a-InGaZnO4 cooled at a rate of 3 × 10¹² K/s, Zn atom (bonded to 4 O at 1.97 to 2.07 Å), melt-quench model no. 8, without defects | r2SCAN with semicore states (remark: such values missed their lab check; a learned potential made the glass) | ⁶⁷Zn quadrupole coupling constant (C_Q) 26.9 MHz
amorphous oxide with a metal composition of In:Ga:Zn = 1:1:2, Zn atom (bonded to 4 O; 3.62 Å from the defect) at an O vacancy (charge +2; the missing O was bonded to 1 Ga and 2 Zn; nearest metals Zn at 2.4 Å, Zn at 2.5 Å, Ga at 3.0 Å, Zn at 3.6 Å and Zn at 3.6 Å) | HSE06 on r2SCAN geometries (remark: such values missed their lab check; a learned potential made the glass) | ⁶⁷Zn quadrupole coupling constant (C_Q) 14.2 MHz
a-In-Zn-O (cation ratio In:Zn = 1:3), Zn atom (bonded to 5 O; 3.85 Å from the defect) at interstitial H (charge -1; as a hydroxyl; nearest metals Zn at 2.2 Å, Zn at 2.4 Å, Zn at 2.4 Å, In at 2.6 Å and Zn at 2.7 Å) | HSE06 on r2SCAN geometries (remark: such values missed their lab check; a learned potential made the glass; it may ionize in a larger cell; metals trap two of the electrons, and in HSE06 such forms are almost never as stable as charge +1; includes a lasting rearrangement of the glass) | ⁶⁷Zn quadrupole coupling constant (C_Q) -13.2 MHz
a-In-Zn-O (cation ratio In:Zn = 1:2), Zn atom (bonded to 4 O at 1.94 to 2.07 Å), melt-quench model no. 2, without defects | r2SCAN with semicore states (remark: such values missed their lab check; a learned potential made the glass) | ⁶⁷Zn quadrupole coupling constant (C_Q) -20.6 MHz
amorphous oxide with a metal composition of In:Ga:Zn = 1:3:6, Zn atom (bonded to 5 O; 3.28 Å from the defect) at an O vacancy holding one H (charge -1; as H on metal; the missing O was bonded to 1 Ga and 3 Zn; nearest metals Ga at 1.8 Å, Zn at 1.9 Å, Zn at 2.2 Å, Zn at 2.6 Å and Zn at 3.3 Å) | r2SCAN (remark: such values missed their lab check; a learned potential made the glass; metals trap two of the electrons, and in HSE06 such forms are almost never as stable as charge +1) | ⁶⁷Zn quadrupole coupling constant (C_Q) 15.3 MHz | EFG tensor asymmetry 0.53
amorphous oxide with a metal composition of In:Ga:Zn = 1:1:4, Zn atom (bonded to 4 O; 3.99 Å from the defect) at interstitial H (charge -1; as H on metal; nearest metals Zn at 1.6 Å, Zn at 1.8 Å, In at 2.9 Å, Zn at 3.0 Å and In at 3.3 Å) | r2SCAN (remark: such values missed their lab check; a learned potential made the glass; usually not the lowest form at this charge) | ⁶⁷Zn quadrupole coupling constant (C_Q) 22.5 MHz | EFG tensor asymmetry 0.65
amorphous In-Ga-Zn oxide (In:Ga:Zn = 2:1:3), Zn atom (bonded to 4 O at 1.91 to 2.00 Å), defect-free, quenched sample 1 | LAK on r2SCAN geometries (remark: such values missed their lab check; a learned potential made the glass) | ⁶⁷Zn quadrupole coupling constant (C_Q) -10.2 MHz
a-Ga-Zn-O (cation ratio Ga:Zn = 1:2), Zn atom (bonded to 4 O at 1.89 to 2.21 Å), melt-quench model no. 2, without defects | LAK on r2SCAN geometries (remark: such values missed their lab check; a learned potential made the glass) | ⁶⁷Zn quadrupole coupling constant (C_Q) 37.8 MHz